DFT results

Ge2O3(SO4) (Pmn21); r²SCAN and r²SCAN+rVV10; static dielectric constant: 5.1